Calculated properties

[r2SCAN+rVV10] H-terminated Si(100)-(2×1) (one H per dimer atom), band of the antisymmetric C-H stretch of CH3 bonded to C (2 modes per cell) at the reacting site after the step Si-H* + Ru(EtCp)(dmpd) → Si-Ru(EtCp)* + Hdmpd (dmpd = 2,4-dimethylpentadienyl), cell covering 1.2 square nanometres (remark: the product may have lower forms): ⟨d⟩ of the stretching bonds = 1.093 Å, axial component of the bond's Cartesian interatomic force constant = 29.8 eV/Å²
[rev-vdW-DF2//r2SCAN+rVV10] otherwise H-covered InN(0001), reaction CH3* + H* → CH4(g) (recombinative desorption) at two neighbouring top atoms (In-CH3 and In-H), H on three top atoms in four, 1.30 nm² cell (remark: r2SCAN+rVV10 missed its lab check on barriers; its electronic state is in doubt): E_a,rev (from adsorbed products) = 1.67 eV
[r²SCAN] cubic Y2O3, substitutional Al on the Y site, 6-coordinate Y site, mean Y–O bond length 2.28 Å, spin-only moments 1 μB (charge +1) and 0 μB (charge 0) (remark: such values missed their lab check): effective harmonic phonon energy of the q = +1 potential energy curve in the +1/0 configuration coordinate diagram = 29 meV, structural relaxation energy of the q = 0 state from the atomic positions of the q = +1 state = 0.99 eV, Huang–Rhys factor on the q = 0 potential energy surface, starting from the q = +1 structure = 22, effective harmonic phonon energy of the q = 0 potential energy curve in the +1/0 configuration coordinate diagram = 38 meV, full width at half maximum of the emission band at 0 K for electron capture at charge +1 = 0.54 eV
[HSE06 on r2SCAN geometries] a-InGaO (In:Ga = 2:1), O atom (bonded to 3 In and 1 Ga; to 2 In and 1 Ga without the defect; 2.85 Å from the defect) at interstitial H (charge -1; as H on metal; nearest metals In at 1.8 Å, Ga at 2.5 Å, Ga at 2.8 Å, Ga at 2.9 Å and Ga at 3.0 Å) (remark: such values missed their lab check; a learned potential made the glass; usually not the lowest form at this charge; includes a lasting rearrangement of the glass; the sign means little, as η is near 1): ¹⁷O NMR quadrupolar coupling parameter C_Q = 3.35 MHz
[DD-PBE0 on HSE06 geometries] baddeleyite-type HfO2, complex of substitutional Nb on the Hf site and substitutional Sr on the Hf site, charge 0, spin 1/2, about C1 symmetry, nucleus: Hf with 7 O at 2.03 to 2.22 Å, 3.08 Å from the atom with the most spin (remark: this charge is never the stable one): spin density integrated over the atom's Voronoi cell = -0.004 electrons
[TASK on r2SCAN geometries] cubic SrTiO3 (Pm-3m) with H on 4.17% of the O sites (2.1×10²¹ cm⁻³), periodic array of neutral dopants, at the undoped r2SCAN lattice, no spin-orbit coupling (remark: the same calculation in HSE06 missed its lab check): calculated bandgap shift of the undoped host with the same number of added electrons and a uniform compensating background = 0.203 eV, Drude effective mass of the pure host with as many conduction electrons on a homogeneous positive background = 0.807 mₑ, unscreened ω_p of the jellium-compensated pristine host at equal electron concentration = 1.89 eV
[ωB97M-V//r2SCAN+rVV10] SrF2(111), reaction Sr* + F* + NH3(g) → Sr(NH2)* + HF(g) at a top Sr atom (originally bonded to 7 F), 1.29 nm² cell (remark: not checked against measurements): reaction energy of ligand uptake = 1.99 eV
[one-shot HSE06 on r2SCAN+rVV10 orbitals and geometries] unsupported 6-cation-layer (001) slab cleaved from ferroelectric o-ZrO2 (Pca21), 1 HF added per 27 Å² cell on each of the two surfaces, polar c axis, (+) and (−) faces those of the as-cut slab (remark: not checked against measurements; the film left that phase as it relaxed, and what it became depends on the search; rough, as the bare film leaves this phase): adsorption energy per HF relative to the bare film (negative if favorable) = -2.161 eV
[ωB97X-D3(BJ)] gas-phase oxidative addition Ru(cod)(CO)2 + CH3CH2I → Ru(C2H5)(cod)I(CO)2, cod: 1,5-cyclooctadiene: first reactant's Hirshfeld charge on ruthenium = 0.24 e, internuclear distance of the reacting C–I bond in the second reactant = 2.13 Å, Mayer bond order (MBO) of the reactive C–I bond in the second reactant = 1.03, second reactant's Hirshfeld charge on the reaction-site carbon atom = -0.08 e
[r²SCAN] NbSi2 (P6222), C40 structure, in shear on (11-20) along [0001], other stresses relaxed (remark: past the first instability in r2SCAN): relative volume change at 21% shear strain = 1.7 %, relative volume change at 21.9% shear strain = 1.8 %, relative volume change at 22.8% shear strain = 1.8 %, relative volume change at 24.5% shear strain = 2.2 %
[DD-PBE0 + transition-state theory with r2SCAN prefactors] H_i defect in amorphous Ga-Zn oxide, cation ratio Ga:Zn = 1:1, S4 (162-atom structural model) (remark: a learned potential made the glass; the activation energy is too high, to judge by measurements): log10(D [cm²/s]) (q = +1, T = 100 °C) = -16.9, log10(D [cm²/s]) (q = +1, T = 200 °C) = -13.5, log10(D [cm²/s]) (q = +1, T = 300 °C) = -11.4, log10(D [cm²/s]) (q = +1, T = 400 °C) = -10.0
[HISS] N on Si's site near the interface of SiO2 on Si0.75Ge0.25(001) strained to Si, 3.8 Å into the Si0.75Ge0.25 from interface 1 (remark: one site in one model; shallow levels aren't counted): stable defect charge at E_F − E_V = 0, with E_V that of Si0.75Ge0.25 = 0.00 e, stable charge q at the Si0.75Ge0.25 conduction-band edge Fermi level position = -1 e